{"compound": "a-InGaZnO4 cooled at a rate of 3 × 10¹² K/s", "system": "metal with a share of the trapped electrons at interstitial H (charge -1; with two electrons trapped on metals)", "method": "HSE06 ΔSCF on r²SCAN geometries", "remark": "not checked against measurements; a learned potential made the glass; some sites may ionize in a larger cell; most sites include a lasting rearrangement of the glass; most sites are probably less stable than at charge +1", "scatter (1σ) of the core-level Ga 2p binding-energy shift (over 10 sites where that is Ga) [eV]": 0.32, "scatter (1σ) of the core-level Zn 2p binding-energy shift (over 5 sites where that is Zn) [eV]": 0.14}